formula  symmetry  case  lab value  method  remark  result
geikielite (MgTiO3)  R-3  -  density = 3.896 g/cm³ (geikielite, ilmenite type, 299 K, X-ray diffraction), a = 5.054, c = 13.898 Å (geikielite, ilmenite type, 299 K, X-ray diffraction)  PBE  -  theoretical density 3.797 g/cm3; mean nearest-neighbour (NN) spacing 1.913 Å; a 5.096 Å; c lattice constant 14.02 Å; mean Mg-site bond distance (CN = 6) 2.120 Å
FeLiS2  C2/m, No. 12  -  -  PET-OMat-S (machine-learned potential)  not the ground state  V/N 14.3 A^3/atom
AlC2GeHf4  P-6m2, No. 187  -  -  PET-OMat-S (machine-learned potential)  -  K_0 142 GPa
Si5C  I-4m2  -  -  r²SCAN  -  V/N 16.5 A^3/atom
Au2Ga2SeTe3  Pmm2  at 4.5 GPa  -  PET-OMat-S (machine-learned potential)  -  V/N 22.5 A^3/atom
PbPdS2  Imma, No. 74  -  -  PET-MAD-S 1.6 (machine-learned potential)  -  V/N 22.5 A^3/atom
O6Pb2SnZr  P4mm, No. 99  -  -  SevenNet-l3i5 (machine-learned potential)  -  V/N 14.7 A^3/atom
strontium titanium oxide (SrTiO3)  P63/mmc, No. 194  (0001) biaxial strain, ε = +2.4%  unstrained SrTiO3 (perovskite): band gap = 3.2 eV (indirect, approximate)  PBE  -  calculated band gap 1.66 eV
vacancy-ordered double perovskite cesium hexachlorostannate(IV)  -  -  band gap = 3.9 eV (vacancy-ordered double perovskite)  HSE06@PBE  -  calculated minimum direct band gap 3.963 eV
AlBAs2  P-6m2  -  -  PBE+D4  without LO-TO splitting  highest phonon wavenumber at q = 0 (without LO–TO splitting) 566 cm⁻¹
GeHfO8SiZr  I-4m2, No. 119  (001) biaxial strain, ε = +1.2%  -  PBE  -  V/N 11.8 A^3/atom
SnSb  P4/mmm  +0.75% uniaxial strain along [110]  -  PBEsol  doubtful  average Fermi velocity 11.41 10⁵ m/s
Al2As2InN  Imm2, No. 44  -  -  PBE  doubtful  density of states N(E) averaged over approximately E_F ± 0.2 eV 0.047 states/eV per atom
niobium monophosphide (NbP)  I41md, No. 109  (001) biaxial strain, ε = -2%  -  MACE-MPA-0 (machine-learned potential)  -  lowest optical phonon frequency at Γ (imaginary shown as negative) 148.8 cm⁻¹
Ca2O6SnTi  P4/mmm, No. 123  -  -  SevenNet-l3i5 (machine-learned potential)  without LO-TO splitting  highest phonon wavenumber at q = 0 (without LO–TO splitting) 788 cm⁻¹
BaBiFeO6Pb  F-43m, No. 216  without spin polarization  -  PBEsol  -  V/N 13.6 A^3/atom